{"compound": "clean AlN(101̄0)", "system": "Cl atom (bonded to Cl, and to Al of the surface) of intact adsorbed Cl2, at a coverage of 1.08/nm²", "method": "r2SCAN ΔSCF on r2SCAN+rVV10 geometries", "remark": "its lab check passed, but had no case like this; at best metastable, as a reacted form is lower; less sure, as electrons probably drifted into a level that the hole pulls down", "Cl 2p3/2 binding energy (referenced to the vacuum level of the adsorbate-free surface, calibrated to one measured line) [eV]": 204.92}
{"compound": "hydroxylated (0001) surface of wurtzite ZnO with 5.6 bridging OH groups per nm²", "system": "Cl atom (in Cl2HSi; bonded to Si; Cl-Si 2.04 Å) of reacted SiHCl3 (split into Cl2HSi (on O) and Cl (on Zn)), at a coverage of 0.92/nm²", "method": "HSE06 ΔSCF on r2SCAN+rVV10 geometries", "remark": "its lab check passed, but had no case like this; the slab has an unscreened polarization field; the slab's own field lowers the top's lines by roughly 0.2 eV against the substrate's; other products may be lower", "Cl 2p3/2 binding energy (referenced to the vacuum level of the adsorbate-free surface, calibrated to one measured line) [eV]": 203.42}